Computed values

ScZr3Ru4 (space group R-3m)
functional: HSEsol
density of states within about 0.2 eV of the Fermi level: 0.213 states/eV per atom

monoclinic NbTaTi3 (space group C2/m, No. 12)
functional: r2SCAN+D3(BJ)-ATM
density of states within about 0.2 eV of the Fermi level: 1.279 states/eV per atom

MgNi2Sb (space group Fm-3m)
functional: hybrid DFT (HSE06)
density of states within about 0.2 eV of the Fermi level: 0.293 states/eV per atom
mean Fermi velocity: 8.795 10⁵ m/s

trigonal Sn6Au3Pd (space group P3m1, No. 156)
functional: optPBE-vdW
density of states within about 0.2 eV of the Fermi level: 0.433 states/eV per atom

Co2AgCu (space group R-3m)
functional: DFT (PBEsol)
density of states within about 0.2 eV of the Fermi level: 1.060 states/eV per atom
mean Fermi velocity: 3.136 10⁵ m/s
spin polarisation near the Fermi level: -70.62 %
shear modulus (Hill average): 68.40 GPa
Young's modulus (Hill average): 181.5 GPa
elastic constant C11: 310.6 GPa

(100) orthorhombic ZnTa2Ti2 surface (space group Fmmm, No. 69), 5.2 Å film
functional: DFT-LDA
density of states within about 0.2 eV of the Fermi level: 1.291 states/eV per atom

(110) monoclinic CuPt5 surface (space group C2/m, No. 12), 5.3 Å film
functional: hybrid DFT (HSE06)
density of states within about 0.2 eV of the Fermi level: 0.780 states/eV per atom

rhombohedral ZrNaS2 (space group R-3m, No. 166)
functional: hybrid DFT (HSE06)
density of states within about 0.2 eV of the Fermi level: 0.327 states/eV per atom
mean Fermi velocity: 6.217 10⁵ m/s

(001) tetragonal AuNi surface (space group P4/nmm, No. 129), 20.8 Å film
functional: hybrid DFT (HSE06)
density of states within about 0.2 eV of the Fermi level: 0.211 states/eV per atom
spin polarisation near the Fermi level: -0.78 %
largest spin moment on one atom: 0.849 μB

(100) tetragonal Mg2BaGe2 surface (space group I4/mmm, No. 139), 6.9 Å film
functional: DFT-LDA
density of states within about 0.2 eV of the Fermi level: 0.467 states/eV per atom

Y5N (space group R-3m)
functional: DFT (PBEsol)
density of states within about 0.2 eV of the Fermi level: 1.031 states/eV per atom
shear modulus (Hill average): 27.79 GPa
Young's modulus (Hill average): 71.51 GPa
elastic constant C11: 116.0 GPa
elastic constant C12: 40.49 GPa
elastic constant C13: 19.11 GPa

tetragonal Ga2ZnPdSr (space group I-4m2, No. 119)
functional: HISS
density of states within about 0.2 eV of the Fermi level: 0.422 states/eV per atom

(110) tetragonal WNbTa2C4 surface (space group P4mm, No. 99), 8.8 Å film
functional: DFT (r2SCAN)
density of states within about 0.2 eV of the Fermi level: 0.438 states/eV per atom

MoGeSi (space group P4/mmm), (110) surface, 6.9 Å film
functional: DFT (PBEsol)
density of states within about 0.2 eV of the Fermi level: 0.744 states/eV per atom

(001) cubic SnNiBa surface (space group P213, No. 198), 13.7 Å film
functional: hybrid DFT (HSE06)
density of states within about 0.2 eV of the Fermi level: 0.263 states/eV per atom

Sc2TiRu3Si3 (space group Amm2), (010) surface, 11.6 Å film
functional: HSE12
density of states within about 0.2 eV of the Fermi level: 0.348 states/eV per atom